Computed values

Calculations on FePtPd2 (Fm-3m) (at 4 GPa) with r²SCAN yield a total magnetic moment per atom of 1.0 μB per atom. With PET-OMat-S (machine-learned potential), we obtain for rhombohedral Ge3Si (R3m) (+2.4% shear, axes [0001] and [11-20]) an energy relative to the unstrained structure of 1.686 meV atom⁻¹ and a shear component of the stress tensor of 0.999 GPa. With GGA-PBEsol, we obtain for trigonal GaAlSb2 (P3m1) (-1.5% uniaxial strain parallel to [11-20]) a V/N of 29 A^3/atom. Calculations on tetragonal Pb2ZrSnO6 (P4mm) (-3.6% uniaxial strain parallel to [001]) with GGA-PBEsol yield a directional harmonic mean hole mass ⟨1/mh*⟩⁻¹ of 0.661 m0, an energy relative to the unstrained structure of 12.68 meV atom⁻¹ and an applied uniaxial stress (σ > 0 for tension) of -8.440 GPa. With LDA, we obtain for tetragonal ScAlN2 (P4/mmm) (under biaxial strain of -2% in the (001) plane) a calculated smallest direct gap of 0.538 eV. With r2SCAN+D3(BJ), we obtain for tetragonal CsPbIBr2 (P4/mmm) a directional harmonic mean hole mass ⟨1/mh*⟩⁻¹ of 0.163 m0. Calculations on NaLaTa2O6 (P4/mmm) (+2% biaxial strain in the (110) plane) with GGA-PBEsol yield a V/N of 13 A^3/atom. With GGA-PBE, we obtain for orthorhombic CuBF4 (Cmcm) a heat of formation of -2.2 eV/atom. With GGA-PBEsol, we obtain for tetragonal HfGeSi2O8 (I-4m2) (under biaxial strain of +2% in the (110) plane) a V/N of 10 A^3/atom. With B3PW91, we obtain for trigonal GaB2As2Sb (P3m1) a calculated smallest direct gap of 1.365 eV. Calculations on CuAu-I ordered InGaAs2 (P-4m2) with PET-MAD-S 1.6 (machine-learned potential) (remark: without LO-TO splitting) yield a highest phonon wavenumber at q = 0 (without LO–TO splitting) of 239 cm-1. With PBE0@PBE, we obtain for cubic CaSiO3 perovskite (Pm-3m) a calculated smallest direct gap of 7.168 eV. Calculations on tetragonal CdHgSe2 (P4/mmm) (initially P4/mmm) with PBE+D3(BJ) yield an electronic DOS in a window of about ±0.2 eV centered on the Fermi energy of 0.346 states/eV per atom and an average Fermi velocity of 5.708 10⁵ m/s. With PBE+U, we obtain for GdIrIn4 (P21/m) a lattice parameter along the a axis of 4.451 Å, a cell length b of 7.622 Å, a unit cell dimension c of 8.637 Å and a β angle of the conventional unit cell of 104.9 degrees. Calculations on monoclinic KBiTi2O6 (C2/m) (keeping the KBiZr2O6 lattice) with PBEsol+U yield a me* of 1.70 m0. With GGA-PBE, we obtain for monoclinic MnZnTe2 (Cm) (under biaxial strain of +0.75% in the (010) plane) a V/N of 30 A^3/atom.